| Formula | Space group | Case | Functional | Remark | Result |
|---|---|---|---|---|---|
| RuNiGe$_{2}$ | P4/mmm, no. 123 | -1.5% equibiaxial strain in (001) | MS2 | - | theoretical band gap 0.00 eV |
| RuCoSi4 | P4/mmm | - | DFT (PBE) | - | volume 13.9 Å³ per atom |
| MnNi$_{2}$Cu | Cmmm, no. 65 | +1% uniaxial deformation along [100] | DFT-LDA | doubtful | density of states within about 0.4 eV of the Fermi level 0.883 states/eV per atom |
| Ti$_{3}$Ru$_{2}$Al$_{3}$ | Pmm2, no. 25 | +1.6% uniaxial deformation along [100] | DFT (PBE) | - | density of states within about 0.2 eV of the Fermi level 0.826 states/eV per atom; spin polarisation near the Fermi level -4.56 %; largest spin moment on one atom 0.308 μB; energy relative to the unstrained cell 1.242 meV/atom; uniaxial stress, positive in tension 1.547 GPa |
| SrCaPI | Pmm2, no. 25 | at 1.5 GPa | optB88-vdW | - | theoretical smallest direct gap 1.160 eV |
| KBaPbNbO$_{6}$ | F$\bar{4}$3m, no. 216 | - | DFT (PBEsol) | without LO-TO splitting | top optical phonon 788 cm⁻¹ |
| trigonal In4TeSeS2 | #156 | - | MACE-MPA-0+D3(BJ) (machine-learned potential) | - | shear modulus (Hill average) 13.94 GPa; Young's modulus (Hill average) 35.02 GPa; elastic constant C11 61.36 GPa; elastic constant C12 23.33 GPa; elastic constant C13 8.06 GPa; elastic constant C33 31.41 GPa |
| Fe3Co2Pd | P4/mmm | on the lattice of Fe3Co2Ni | WC | - | density of states within about 0.2 eV of the Fermi level 0.971 states/eV per atom; spin polarisation near the Fermi level -74.70 %; largest spin moment on one atom 2.755 μB |
| Zr$_{3}$Si$_{3}$N$_{8}$ | R3, no. 146 | - | PET-OMat-S (machine-learned potential) | - | shear modulus (Hill average) 73.36 GPa; Young's modulus (Hill average) 188.7 GPa; elastic constant C11 211.9 GPa; elastic constant C12 86.73 GPa; elastic constant C13 104.5 GPa; elastic constant C33 351.9 GPa |
| YBCO (YBa2Cu3O7) | - | - | DFT (PBEsol) | - | theoretical band gap 0.00 eV |
| Pd$_{4}$VSi | Pmmn, no. 59 | - | DFT (PBE) | not the ground state | energy of formation -0.31 eV per atom |
| GeSi$_{5}$N$_{8}$ | Pm, no. 6 | biaxially strained by -3.6% in the (001) plane, cell otherwise fixed | vdW-DF-cx | - | theoretical smallest direct gap 4.572 eV |